Calculated properties

At the HSE06 on r2SCAN+rVV10 geometries level, a superlattice of alternating (001) layers of perovskite SrTiO3 and BaZrO3 (alternating 2 and 2 cation planes, zero stress) (remark: not checked against measurements) shows an energy with respect to 0.5 SrTiO3 + 0.5 BaZrO3 in their perovskite phases of 128.9 meV per formula unit.